Simulation summary

r2SCAN meta-GGA predicts that Bi4MgO9 in P2/c, no. 13 has a density-of-states mass of the electrons of 0.97 mₑ, a density-of-states mass of the holes of 2.77 mₑ, an electrons' least distance to the next band, among the states near their edge of 0.74 eV, an electron mass in the lightest direction of 0.76 mₑ, an electron mass in the heaviest direction of 1.31 mₑ and a distance from the electrons' edge to the other spin's of 0.00 eV.
r2SCAN meta-GGA gives Y5Ag2Bi in I4/mcm a bulk modulus of 60 GPa.
r2SCAN meta-GGA gives Sc4Ir2In5 in Pbam, no. 55 an energy of formation of -0.67 eV per atom.
r2SCAN+U predicts that InV3O9 in C2/c, no. 15 has a bulk modulus of 33 GPa.
Boltzmann equation in the hybrid HSE06, with Mg's mass set to 65.4 predicts that Mg2InSbN4 in Pmn21, no. 31 (temperature: 300, mass of: Mg, mass: 65.4) has a share of the lattice thermal conductivity that is tunnelling between modes at 300 K by the Boltzmann equation in HSE06, with one element's mass changed of 0.32 %, a share of the heat-carrying phonons' scattering that is by four-phonon collisions at 300 K by the Boltzmann equation in HSE06, with one element's mass changed of 3.7 %, a free path beyond which half of the heat is carried at 300 K by the Boltzmann equation in HSE06, with one element's mass changed of 215.2 nm, a lattice thermal conductivity along a at 300 K by the Boltzmann equation in HSE06, with one element's mass changed of 54.99 W/(m K), a lattice thermal conductivity along b at 300 K by the Boltzmann equation in HSE06, with one element's mass changed of 40.36 W/(m K) and a lattice thermal conductivity along c at 300 K by the Boltzmann equation in HSE06, with one element's mass changed of 51.44 W/(m K).
r2SCAN+U gives the (100) surface of BaNi2F6 in Pnma a surface energy of 0.70 J/m².
r2SCAN meta-GGA predicts that Er2SnC in P63/mmc, no. 194 has a density of 8.96 g/cm³, an energy above competing phases of 15 meV/atom and a states at Fermi level of 0.31 per eV per atom.
r2SCAN meta-GGA predicts that Sm2MgGe2 in P4/mbm, no. 127 has a ratio of the second-greatest to the greatest of the three principal plasma energies of 0.73, a share of sunlight that a flat surface absorbs of 54 %, a transmittance of daylight through a film 10 nm thick of 23.6 %, a plasmonic quality −ε1/ε2 at 555 nm of 0.00, a reflectance at 555 nm of 47 % and a contrast of the reflectance between polarisations at 555 nm of 8 points.
r2SCAN meta-GGA predicts that CaPtGe3 in I4mm, no. 107 has a volume of 19.8 Å³ per atom.
r2SCAN+U gives Fe5(PO4)4 in P-1 (remark: the magnetic order is undecided) a net moment of 0.16 μB per atom.
perturbation theory (r2SCAN) gives BiSc3S6 in P21/m, no. 11 an electronic permittivity, as AMSET was given it of 9.2.
r2SCAN meta-GGA predicts that a (001)-oriented surface of orthorhombic CaZrO3 in Pnma, no. 62 has a surface energy of 1.31 J/m².
Boltzmann equation in r2SCAN+U predicts that Cd2Mn3O8 in C2/m (remark: without scattering by spins) has a ratio of the lattice thermal conductivity in r2SCAN+U at 300 K in the best direction to that in the worst of 1.51, a lattice thermal conductivity in r2SCAN+U at 300 K in the worst direction of 8.29 W/(m K) and a mean lattice thermal conductivity at 300 K by the Boltzmann equation in r2SCAN+U of 10.38 W/(m K).
r2SCAN meta-GGA predicts that a (310)-oriented surface of Mg2ZnTe3 in Cmc21, no. 36 has a surface energy of 0.32 J/m².
TASK gives CsNbB2O6 in Pmn21, no. 31 a theoretical excess of the least direct gap over the band gap in TASK of 0.13 eV.
HSE06 hybrid DFT predicts that langbeinite-type K2Mg2Be3F12 has a theoretical band gap of 9.47 eV.
r2SCAN meta-GGA predicts that ordered ZnSe0.25S0.75 in I-42m, no. 121 has an energy of formation of -0.94 eV per atom.
r2SCAN meta-GGA gives AgAsO3 in R-3, no. 148 a net moment of 0.00 μB per atom.
r2SCAN meta-GGA gives the (201) surface of B20 RhSi in P213 a work function of 4.89 eV.
r2SCAN+U gives MgBr2 in P-3m1, no. 164 a density of 3.64 g/cm³ and an energy above competing phases of -914 meV/atom. Experiment gives MgBr2 (P-3m1) a density of 3720 kg/m³, or 3.72 g/cm³ (298 K).
r2SCAN, from the optical spectrum predicts that Hf2Ni2P3 in C2/m, no. 12 has a plasma energy of the free electrons of 2.65 eV.
r2SCAN meta-GGA gives Ra5Ta4O15 in P-3m1 a theoretical band gap of 3.66 eV.
r2SCAN meta-GGA gives CaLaCu4 in Immm, no. 71 an energy of formation of -0.14 eV per atom.
r2SCAN+rVV10, for the best-conducting or the mean polarisation predicts that RhTe2 in Pa-3 (remark: above a zero of ε1 at 1.17 eV that is too damped to count) has an energy of the lowest plasmon for the best-conducting or the mean polarisation of 6.02 eV.
HSE06 hybrid DFT predicts that SnV3O8 in P1 (remark: without scattering by spins) has a lattice thermal conductivity along a at 300 K by the Boltzmann equation in HSE06 of 9.62 W/(m K), a lattice thermal conductivity along b at 300 K by the Boltzmann equation in HSE06 of 10.27 W/(m K), a lattice thermal conductivity along c at 300 K by the Boltzmann equation in HSE06 of 7.63 W/(m K), a mean lattice thermal conductivity with one isotope of each element at 300 K by the Boltzmann equation in HSE06 of 9.27 W/(m K) and a lattice thermal conductivity in its best direction at 300 K by the Boltzmann equation in HSE06 of 10.60 W/(m K).
r2SCAN meta-GGA predicts that the (100) surface of In2Ga4O9 in C2/m has a surface energy of 0.57 J/m².
r2SCAN+rVV10 predicts that HfTiSe4 in P2/m has a bulk modulus of 36 GPa.
r2SCAN meta-GGA gives YTa2N4 in Pnma a bulk modulus of 244 GPa.
HSE06 hybrid DFT gives Na6SnBr8 in Fm-3m a highest vibration at Γ, without the longitudinal shift, in HSE06 of 188 cm⁻¹, a strength of the strongest infrared line in HSE06 of 1328 km/mol per formula unit, a strength per volume of all the infrared lines in HSE06 of 3.98 km/mol per Å³, a share of the strongest infrared line in the strength of all, in HSE06 of 76 % and a frequency of the strongest infrared line in HSE06 of 119 cm⁻¹.
r2SCAN+U gives KNiPO4 in Pna21, no. 33 a bulk modulus of 59 GPa.
perturbation theory (r2SCAN) predicts that Cu4HfSe4 in I-42m, no. 121 has an electronic permittivity, as AMSET was given it of 8.2.
r2SCAN+rVV10 gives MoPt2 in Immm, no. 71 a plasma frequency along a of 8.01 eV, a plasma frequency along b of 5.17 eV, a plasma frequency along c of 4.41 eV and a highest plasma frequency of any direction of 8.01 eV.